Computed values

[SOGGA] InN4PZn2 in Pmn21, No. 31, Cd replacing In, substituted fraction x = 1/4 (remark: doubtful: it includes the strain energy of another functional's geometry): energy of substitution = 1.86 eV
[r2SCAN+D3(BJ)-ATM] potassium tetrafluorozincate in I4/mmm, No. 139, O replacing F (6-fold site), substituted fraction x = 1/20: energy of substitution = 3.81 eV
[SevenNet-l3i5 (machine-learned potential)] AgBHg2Se4 in I-4, No. 82, Mg replacing Ag, substituted fraction x = 1/4: energy of substitution = -2.14 eV
[LDA] alpha-C2SiTi3, S replacing C, substituted fraction x = 1/16 (remark: doubtful: it includes the strain energy of another functional's geometry): energy of substitution = -0.14 eV
[r²SCAN] GeIn2MnO6 in R3, No. 146, Sb replacing Mn, substituted fraction x = 1/4: energy of substitution = 4.30 eV
[r²SCAN] AuBiK2 in Cmcm, No. 63, Si replacing Bi, substituted fraction x = 1/8: energy of substitution = 1.37 eV
[r²SCAN] MoP2 in Cmc21, Al substituting for Mo, 1 in 12: energy of substitution = 2.68 eV
[PBEsol] Ag3In in C2/m, No. 12, Pb replacing In, substituted fraction x = 1/8: energy of substitution = 0.73 eV
[PET-OMat-S (machine-learned potential)] anatase (titanium dioxide), Pt replacing Ti, substituted fraction x = 1/10: energy of substitution = 8.56 eV
[rVV10] 1T-hafnium ditelluride, As replacing Te, substituted fraction x = 1/18: energy of substitution = 0.60 eV
[PBEsol] Ba2MgOSr in P4/mmm, No. 123, Ca replacing Ba, substituted fraction x = 1/12: energy of substitution = -0.07 eV
[HSE06] C7Hf5Ti2 in P-1, No. 2, B replacing C (site 2 of 4), substituted fraction x = 1/14: energy of substitution = 1.56 eV
[HSE06] GeNi2Sr in P63/mmc, No. 194, Cu replacing Ni, substituted fraction x = 1/16: energy of substitution = 0.25 eV
[r²SCAN] AsC2SbTa4 in P-6m2, No. 187, Ge replacing As, substituted fraction x = 1/4: energy of substitution = 0.64 eV
[PBEsol] Br12CSc7 in R3, No. 146, Se replacing Br (site 3 of 4), substituted fraction x = 1/24: energy of substitution = 0.68 eV
[r²SCAN] beryllium telluride in F-43m, No. 216, S replacing Te, substituted fraction x = 1/27: energy of substitution = -0.89 eV
[MACE-MPA-0 (machine-learned potential)] double perovskite strontium aluminum tantalate in Fm-3m, No. 225, Se replacing Ta, substituted fraction x = 1/4: energy of substitution = 9.45 eV
[rev-vdW-DF2] H4Mg2Ru in Cmcm, No. 63, Sr replacing Mg, substituted fraction x = 1/16 (remark: doubtful: it includes the strain energy of another functional's geometry): energy of substitution = 0.07 eV
[PET-OMAD-S (machine-learned potential)] stannite Cu2SiTe4Zn in I-42m, No. 121, Ag replacing Zn, substituted fraction x = 1/4: energy of substitution = 0.65 eV
[r²SCAN] BiC2Sc4Zn in P-6m2, No. 187, Lu replacing Sc (site 2 of 2), substituted fraction x = 1/16: energy of substitution = -0.03 eV
[PBEsol] BeP2 in C2/c, Te substituting for P (site 1 of 5), 1 in 16: energy of substitution = 1.57 eV
[r²SCAN] CSY2 in P63/mmc, No. 194, N replacing C, substituted fraction x = 1/8: energy of substitution = -2.62 eV
[PBEsol] Hg2SeTe in R3m, Cd substituting for Hg (next to 4 Te), 1 in 16: energy of substitution = -0.45 eV
[BEEF-vdW] chalcopyrite copper indium diselenide in I-42d, No. 122, Bi replacing In, substituted fraction x = 1/8 (remark: doubtful: it includes the strain energy of another functional's geometry): energy of substitution = 1.12 eV